Simulation summary

Formula	Case	Functional	Remark	Result
Ni(CH$_{2}$CHCH$_{2}$)$_{2}$* → Ni(CH$_{2}$CHCH$_{2}$)(CH$_{2}$CHCH)* + H* on the Al-terminated Ni$_{2}$Al$_{3}$(10$\bar{1}$1) surface	-	optB88-vdW//rev-vdW-DF2	this method puts whole depositions too far uphill	reaction energy with each species adsorbed separately -0.68 eV
LaAlO$_{3}$ glass	reaction Al-O + CH3OH → Al-OCH3 + H-O of one molecule with one Al-O bond, for a representative 1.72 Å bond between the Al under attack (bound to 4 O) and the leaving-group O (bound to 1 Al and 2 La, at 127° and 127° to the bond)	PBE0-D3(BJ) on r2SCAN+rVV10 geometries	the same calculation in r2SCAN+rVV10 missed its lab check on reaction energies; a learned potential made the glass; other bonds change too; the search is unsure in glasses with a metal; the molecule splits at another bond first; the attacked bond doesn't fully break	energy of reaction from the separated gas molecule and glass, negative when energetically favored 2.02 eV
elementary step PH$_{3}$* + * → PH$_{2}$* + H* on Cu(111)	-	optB88-vdW//rev-vdW-DF2	not checked against measurements	reaction energy with each species adsorbed separately -0.06 eV
dissociation of adsorbed RuH into adsorbed Ru and adsorbed H on Al/Ru-terminated RuAl(110)	-	rev-vdW-DF2	this method puts whole depositions too far uphill	reaction energy with each species adsorbed separately -0.38 eV
loss of one H atom from adsorbed N$_{2}$H$_{4}$ to the Rh(111) surface, leaving NH$_{2}$NH* and H*, at a fluorine precoverage of 11.9 atoms per nm²	surface cell area 1.01 nm²	optB88-vdW//rev-vdW-DF2	not checked against measurements	reaction energy with each species adsorbed separately 1.24 eV
Ir(CH$_{2}$CHCH$_{2}$)$_{2}$(CH$_{2}$CHCH)* dissociation into Ir(CH$_{2}$CHCH$_{2}$)$_{2}$* and CH$_{2}$CHCH* on Ir(100)	-	r2SCAN+rVV10//rev-vdW-DF2	this method puts whole depositions too far uphill	reaction energy with each species adsorbed separately -0.86 eV
AlF$_{2}$I* → AlF$_{2}$* + I* on the Al-terminated NiAl(100) surface	-	RPBE//rev-vdW-DF2	this method puts whole depositions too far uphill	reaction energy with each species adsorbed separately -0.15 eV
Ru(10-10) with 1.1 F per nm² on its terrace	etch step *RuO2 + *F → RuO2F(g) (the Ru is an adatom, and takes F from the terrace), 0.92 nm² cell	RPBE//r2SCAN+rVV10	not checked against measurements; its electronic state is in doubt; r2SCAN+rVV10's magnetism here may be an artefact	energy change of the surface reaction up to the adsorbed products, without desorption 0.37 eV
amorphous SiO$_{2}$ (OH/Si = 1/6, modeled as Si$_{36}$O$_{75}$H$_{6}$)	reaction Si-O + HBr → Si-Br + H-O of one molecule with one Si-O bond, for one representative 1.61 Å Si–O bond, attacked Si coordinated by 4 O, leaving O by 2 Si, Si–O–Si angle 170°	r2SCAN on r2SCAN+rVV10 geometries	the same calculation in r2SCAN+rVV10 missed its lab check on reaction energies; the glass is a bond-switching model; the attacked bond doesn't fully break	energy of reaction from the separated gas molecule and glass, negative when energetically favored 1.61 eV
decomposition of surface-bound CH$_{2}$OH to surface-bound CHOH and H on Si-terminated ZrSi$_{2}$(021) (c < a < b)	-	RPBE//rev-vdW-DF2	not checked against measurements	reaction energy with each species adsorbed separately 0.53 eV
Zn$_{2}$SiO$_{4}$ glass	reaction Zn-O + HF → Zn-F + H-O of one molecule with one Zn-O bond, one typical site with d(Zn–O) = 2.05 Å, CN(attacked Zn) = 4 O, CN(leaving O) = 1 Si + 2 Zn, angles at O = 104° and 116° to this bond	r2SCAN+rVV10	this method missed its lab check on reaction energies; a learned potential made the glass; other bonds change too; the search is unsure in glasses with a metal	energy of reaction from the separated gas molecule and glass, negative when energetically favored 0.64 eV
CH$_{3}$N(CH$_{2}$)CH$_{2}$* → CH$_{3}$NCH$_{2}$* + CH$_{2}$* on the Al/Cu-terminated θ-CuAl$_{2}$(101) surface	-	rev-vdW-DF2	not checked against measurements	reaction energy with each species adsorbed separately -0.29 eV
HfI$_{4}$(a) → HfI$_{3}$(a) + I(a) on HfN(100)-Hf/N	-	rev-vdW-DF2	this method puts whole depositions too far uphill	reaction energy with each species adsorbed separately 0.51 eV
the reaction AlHI* → AlI* + H* on Al/Cu-terminated η2-CuAl(001) (axes b < c < a)	-	optB88-vdW//rev-vdW-DF2	this method puts whole depositions too far uphill	reaction energy with each species adsorbed separately 0.08 eV
SiFCH$_{3}$* dissociating to CH$_{3}$* + SiF* on Mo/Si-terminated tetragonal MoSi$_{2}$ (110)	-	rev-vdW-DF2	not checked against measurements	reaction energy with each species adsorbed separately 0.36 eV
H-terminated Ge(110) except at the reaction site	reaction AsH2* + H* → AsH* + H2(g) (elimination from an adsorbed fragment; the group's H leaves with the other site's H) at two bonded surface atoms (Ge-AsH2 and Ge-H), 1.36 nm² surface cell	r2SCAN+rVV10	not checked against measurements	best-site reaction energy, products separated 1.28 eV